{"formula": "tetragonal (P42/nmc) HfO2 with Sc on 3.12% of the cation sites and F on 1.56% of the anion sites", "case": "stress-free, one quasi-random Hf31ScO63F cell", "xc": "r2SCAN+rVV10", "V per cation [Å³]": 32.99}
{"formula": "antipolar orthorhombic (Pbca) HfO2 doped with 6.25 cat.% Al, charge-compensated by oxygen vacancies on 1.56% of the O sites", "case": "in-plane cell vectors of the polar phase's (111) plane scaled by -1% biaxial strain, own orientation of lowest energy, one special quasi-random Hf30Al2O63 cell", "xc": "r2SCAN+rVV10", "V per cation [Å³]": 32.13, "mean biaxial stress (tension positive) [GPa]": -3.6}